Computed values

Q: What does ωB97M-V/SMD//B3LYP-D4 give for the H₃PO₄-induced splitting of the Si–N bond in a water-solvated silicon nitride cluster (Si(NH₂)₂(OH)-NHSiH₃) (no added explicit waters, c(etchant) = 1 mol dm⁻³, via an associative pathway) (remark: this method missed its lab check)?
A: The electronic energy of the fourth transition state relative to the separated reactants (Si-N breaks) is -95.3 kJ/mol and the electronic energy of the product complex relative to the separated reactants is -142.1 kJ/mol.

Q: What does ωB97M-V/SMD//B3LYP-D4 give for Cd-Te bond oxidation in an aqueous medium with H₂O₂ as the oxidizing agent (CdTe represented by a Cd(OH)(H₂O)₂-TeH cluster) (microsolvated by 3 additional H2O, c(etchant) = 1 mol/L, oxidation in multiple steps) (remark: this method missed its lab check; a structure keeps a stray imaginary mode; includes the metal's uptake of water; the metal may hold too few waters)?
A: The electronic energy of the fourth transition state relative to the separated reactants (Te-O forms and 2 H transfers) is -213.3 kJ/mol, the electronic energy of the fourth intermediate relative to the separated reactants (with the bond whole and a new group other than water on the metal after the oxidant has split) is -241.0 kJ/mol, the electronic energy of the fifth transition state relative to the separated reactants (H transfer) is -237.2 kJ/mol, the electronic energy of the fifth intermediate relative to the separated reactants (with the bond whole and a new group other than water on the metal after the oxidant has split) is -254.8 kJ/mol, the electronic energy of the sixth transition state relative to the separated reactants (2 H transfers) is -219.4 kJ/mol and the electronic energy of the sixth intermediate relative to the separated reactants (with the bond whole and a new group other than water on the metal after the oxidant has split) is -255.0 kJ/mol.